Calculated properties

Zr2Se3S3 (space group Pm) by HSE06+D3 => formation energy per atom -1.34 eV per atom
Li2SeO4·H2O (space group P1) by r2SCAN => B<sub>0</sub> 35 GPa